crystal; case; theory; remark; result
amorphous In-Ga mixed oxide with a molar In-to-Ga ratio of 1:1; "O atom (bonded to 1 In and 2 Ga; 2.89 Å from the defect) at an O vacancy (charge +2; the missing O was bonded to 1 In and 2 Ga; nearest metals Ga at 1.9 Å, Ga at 2.1 Å, In at 2.4 Å, In at 3.4 Å and In at 3.6 Å)"; HSE06 on r²SCAN geometries; "such values missed their lab check; a learned potential made the glass"; ¹⁷O QCC (C_Q) 5.33 MHz
amorphous phase of In-Ga-Zn-O with 3:2:1 cation stoichiometry; "O atom (bonded to 2 In and 1 Ga; to 3 In and 1 Ga without the defect; 2.47 Å from the defect) at interstitial H (charge -1; as H on metal; nearest metals In at 1.8 Å, Ga at 1.9 Å, Ga at 2.3 Å, In at 2.6 Å and Ga at 3.7 Å)"; r²SCAN; "such values missed their lab check; a learned potential made the glass; usually not the lowest form at this charge; includes a lasting rearrangement of the glass"; "¹⁷O QCC (C_Q) 4.01 MHz; quadrupolar asymmetry parameter ηQ 0.50"
amorphous Ga-Zn mixed oxide with a molar Ga-to-Zn ratio of 1:5; O atom (bonded to 4 Zn at 1.98 to 2.27 Å), quenched sample no. 5, free of defects; HSE06 on r²SCAN geometries; "such values missed their lab check; a learned potential made the glass"; ¹⁷O QCC (C_Q) 4.00 MHz
amorphous Ga-Zn oxide (Ga:Zn = 2:1); "O atom (bonded to 3 Ga; 2.91 Å from the defect) at an O vacancy with one H 3.0 Å away (charge -1; as H on metal; the missing O was bonded to 2 Ga and 2 Zn; the metals nearest to the vacant site are Ga at 1.1 Å, Ga at 1.7 Å, Zn at 2.5 Å, Ga at 3.2 Å and Zn at 3.4 Å)"; HSE06 on r²SCAN geometries; "such values missed their lab check; a learned potential made the glass; metals trap two of the electrons; includes a lasting rearrangement of the glass"; ¹⁷O QCC (C_Q) 4.93 MHz
amorphous InGaZnO4 (cooled at 3 K/ps); O atom (bonded to 3 Ga at 1.82 to 2.01 Å), defect-free, quenched sample 6; r²SCAN; "such values missed their lab check; a learned potential made the glass"; "¹⁷O QCC (C_Q) 4.78 MHz; quadrupolar asymmetry parameter ηQ 0.72"
amorphous In-Zn mixed oxide with a molar In-to-Zn ratio of 1:1; "O atom (bonded to 2 In and 2 Zn; 3.44 Å from the defect) at an O vacancy with one H 4.1 Å away (charge -1; as H on metal; the missing O was bonded to 2 In and 2 Zn; the metals nearest to the vacant site are Zn at 1.6 Å, In at 1.8 Å, In at 2.5 Å, In at 3.1 Å and Zn at 3.3 Å)"; HSE06 on r²SCAN geometries; "such values missed their lab check; a learned potential made the glass; metals trap two of the electrons, and in HSE06 such forms are almost never as stable as charge +1; the sign means little, as η is near 1"; ¹⁷O QCC (C_Q) 2.96 MHz
amorphous In-Ga oxide (In:Ga = 2:1); O atom (bonded to 4 In at 2.20 to 2.23 Å), defect-free, quenched sample 6; HSE06 on r²SCAN geometries; "such values missed their lab check; a learned potential made the glass; the sign means little, as η is near 1"; ¹⁷O QCC (C_Q) 3.43 MHz
amorphous In-Zn mixed oxide with a molar In-to-Zn ratio of 1:5; O atom (bonded to 4 Zn at 1.93 to 2.09 Å), quenched sample no. 5, free of defects; HSE06 on r²SCAN geometries; "such values missed their lab check; a learned potential made the glass"; ¹⁷O QCC (C_Q) -2.60 MHz
amorphous In-Ga-Zn oxide (In:Ga:Zn = 5:1:6); "O atom (bonded to 1 In and 3 Zn; 2.63 Å from the defect) at an O vacancy with one H 2.1 Å away (charge -1; as H on metal; the missing O was bonded to 2 In and 2 Zn; the metals nearest to the vacant site are In at 1.4 Å, Zn at 2.2 Å, Zn at 2.6 Å, Zn at 2.7 Å and In at 2.7 Å)"; r²SCAN; "such values missed their lab check; a learned potential made the glass; the structure isn't a minimum in HSE06; it may ionize in a larger cell; metals trap two of the electrons, and in HSE06 such forms are almost never as stable as charge +1"; "¹⁷O QCC (C_Q) -1.45 MHz; quadrupolar asymmetry parameter ηQ 0.76"
amorphous phase of In-Ga-Zn-O with 1:4:1 cation stoichiometry; "O atom (bonded to 3 Ga; 2.83 Å from the defect) at an O vacancy holding one H (charge +1; as H on metal; the missing O was bonded to 2 Ga and 1 Zn; nearest metals Zn at 1.6 Å, Ga at 1.7 Å, Ga at 3.1 Å, Ga at 3.1 Å and Ga at 3.3 Å)"; LAK on r²SCAN geometries; "such values missed their lab check; a learned potential made the glass"; ¹⁷O QCC (C_Q) 6.15 MHz
glassy In2O3; "O atom (bonded to 3 In; 3.48 Å from the defect) at an O vacancy holding two H (charge 0; as two H on metals; the missing O was bonded to 3 In; nearest metals In at 2.2 Å, In at 2.3 Å, In at 2.4 Å, In at 3.2 Å and In at 3.2 Å)"; HSE06 on r²SCAN geometries; "such values missed their lab check; a learned potential made the glass; the sign means little, as η is near 1"; ¹⁷O QCC (C_Q) 3.40 MHz
amorphous In-Ga-Zn oxide (In:Ga:Zn = 1:3:6); "O atom (of a hydroxyl; neighbours In at 2.10 Å (which has 5 O), Zn at 2.26 Å (5 O), In at 2.28 Å (5 O); H at 0.990 Å; 0.99 Å from the defect) at an O vacancy holding two H (charge +2; as one H on metal and a hydroxyl; the missing O was bonded to 3 In and 1 Zn; nearest metals In at 2.2 Å, In at 2.4 Å, Zn at 2.5 Å, In at 3.1 Å and In at 3.2 Å)"; HSE06 on r²SCAN geometries; "such values missed their lab check; a learned potential made the glass"; "¹⁷O QCC (C_Q) -5.23 MHz; quadrupolar asymmetry parameter ηQ 0.41"
amorphous In-Ga mixed oxide with a molar In-to-Ga ratio of 3:1; "O atom (bonded to 3 In and 1 Ga; 3.00 Å from the defect) at an O vacancy (charge +2; the missing O was bonded to 2 In and 1 Ga; nearest metals Ga at 2.0 Å, In at 2.5 Å, In at 3.0 Å, In at 3.2 Å and Ga at 3.4 Å)"; r²SCAN; "such values missed their lab check; a learned potential made the glass; includes a lasting rearrangement of the glass"; "¹⁷O QCC (C_Q) 2.45 MHz; quadrupolar asymmetry parameter ηQ 0.28"
amorphous In-Ga mixed oxide with a molar In-to-Ga ratio of 1:2; "O atom (bonded to 2 In and 2 Ga; 2.23 Å from the defect) at an O vacancy holding one H (charge -1; as H on metal; the missing O was bonded to 1 In and 3 Ga; nearest metals Ga at 1.4 Å, Ga at 2.0 Å, Ga at 2.3 Å, In at 3.1 Å and Ga at 3.3 Å)"; r²SCAN; "such values missed their lab check; a learned potential made the glass; metals trap two of the electrons, and in HSE06 such forms are almost never as stable as charge +1"; "¹⁷O QCC (C_Q) 3.16 MHz; quadrupolar asymmetry parameter ηQ 0.36"
amorphous phase of In-Ga-Zn-O with 1:2:1 cation stoichiometry; "O atom (bonded to 1 Ga and 2 Zn; to 2 Ga and 2 Zn without the defect; 2.65 Å from the defect) at an O vacancy (charge +2; the missing O was bonded to 2 Ga and 1 Zn; nearest metals Ga at 1.9 Å, Zn at 2.3 Å, Ga at 2.6 Å, Zn at 3.2 Å and Zn at 3.2 Å)"; HSE06 on r²SCAN geometries; "such values missed their lab check; a learned potential made the glass; the sign means little, as η is near 1"; ¹⁷O QCC (C_Q) -4.54 MHz
amorphous Ga-Zn mixed oxide with a molar Ga-to-Zn ratio of 1:2; "O atom (bonded to 1 Ga and 2 Zn; 2.72 Å from the defect) at an O vacancy (charge 0; the missing O was bonded to 3 Ga and 1 Zn; nearest metals Ga at 1.6 Å, Ga at 1.7 Å, Ga at 2.1 Å, Zn at 2.4 Å and Ga at 3.1 Å)"; LAK on r²SCAN geometries; "such values missed their lab check; a learned potential made the glass"; ¹⁷O QCC (C_Q) 3.96 MHz
amorphous phase of In-Ga-Zn-O with 1:1:4 cation stoichiometry; "O atom (bonded to 1 In, 1 Ga and 1 Zn; 3.27 Å from the defect) at an O vacancy (charge +2; the missing O was bonded to 1 In and 3 Zn; nearest metals Zn at 1.8 Å, Zn at 2.0 Å, Zn at 2.2 Å, In at 2.4 Å and Ga at 3.5 Å)"; LAK on r²SCAN geometries; "such values missed their lab check; a learned potential made the glass"; ¹⁷O QCC (C_Q) 3.54 MHz
amorphous phase of In-Ga-Zn-O with 2:1:2 cation stoichiometry; "O atom (bonded to 1 In, 1 Ga and 1 Zn; 3.71 Å from the defect) at interstitial H (charge -1; as a hydroxyl; nearest metals Zn at 2.3 Å, Zn at 2.4 Å, In at 2.4 Å, Zn at 2.5 Å and Ga at 3.3 Å)"; HSE06 on r²SCAN geometries; "such values missed their lab check; a learned potential made the glass; it may ionize in a larger cell; metals trap two of the electrons, and in HSE06 such forms are almost never as stable as charge +1"; ¹⁷O QCC (C_Q) 5.92 MHz
amorphous In-Ga oxide (In:Ga = 1:5); "O atom (bonded to 4 Ga; 3.86 Å from the defect) at interstitial H (charge -1; as H on metal; nearest metals Ga at 1.5 Å, Ga at 2.7 Å, Ga at 2.8 Å, Ga at 2.9 Å and Ga at 3.1 Å)"; HSE06 on r²SCAN geometries; "such values missed their lab check; a learned potential made the glass; usually not the lowest form at this charge"; ¹⁷O QCC (C_Q) 2.58 MHz
amorphous phase of In-Ga-Zn-O with 10:1:1 cation stoichiometry; "O atom (bonded to 4 In; 3.80 Å from the defect) at two interstitial H from a split H2 (charge 0; as one H on metal and a hydroxyl; the metals nearest to either H are In at 1.9 Å, In at 2.0 Å, In at 2.5 Å, In at 2.6 Å and In at 2.7 Å)"; HSE06 on r²SCAN geometries; "such values missed their lab check; a learned potential made the glass"; ¹⁷O QCC (C_Q) -2.15 MHz
amorphous In-Zn mixed oxide with a molar In-to-Zn ratio of 5:1; "O atom (bonded to 3 In; 3.22 Å from the defect) at an O vacancy (charge +2; the missing O was bonded to 1 In and 2 Zn; nearest metals Zn at 2.0 Å, Zn at 2.1 Å, In at 2.3 Å, Zn at 3.2 Å and In at 3.6 Å)"; HSE06 on r²SCAN geometries; "such values missed their lab check; a learned potential made the glass"; ¹⁷O QCC (C_Q) 3.66 MHz
amorphous phase of In-Ga-Zn-O with 5:1:3 cation stoichiometry; "O atom (bonded to 1 In and 3 Zn; 2.97 Å from the defect) at an O vacancy holding one H (charge -1; as H on metal; the missing O was bonded to 2 In, 1 Ga and 1 Zn; nearest metals Ga at 1.8 Å, In at 2.1 Å, In at 2.2 Å, Zn at 2.2 Å and In at 3.5 Å)"; r²SCAN; "such values missed their lab check; a learned potential made the glass; it may ionize in a larger cell; metals trap two of the electrons, and in HSE06 such forms are almost never as stable as charge +1; the sign means little, as η is near 1"; "¹⁷O QCC (C_Q) -2.73 MHz; quadrupolar asymmetry parameter ηQ 0.96"
amorphous In-Zn mixed oxide with a molar In-to-Zn ratio of 1:2; "O atom (bonded to 4 Zn; 3.10 Å from the defect) at an O vacancy (charge 0; the missing O was bonded to 4 Zn; nearest metals Zn at 1.4 Å, Zn at 1.6 Å, Zn at 1.7 Å, Zn at 2.3 Å and Zn at 3.1 Å)"; LAK on r²SCAN geometries; "such values missed their lab check; a learned potential made the glass"; ¹⁷O QCC (C_Q) -1.46 MHz
amorphous In-Zn mixed oxide with a molar In-to-Zn ratio of 2:1; "O atom (bonded to 3 In and 1 Zn; 3.04 Å from the defect) at interstitial H (charge -1; as H on metal; nearest metals Zn at 1.7 Å, In at 2.0 Å, Zn at 2.5 Å, In at 3.1 Å and In at 3.3 Å)"; HSE06 on r²SCAN geometries; "such values missed their lab check; a learned potential made the glass; usually not the lowest form at this charge; includes a lasting rearrangement of the glass"; ¹⁷O QCC (C_Q) 1.73 MHz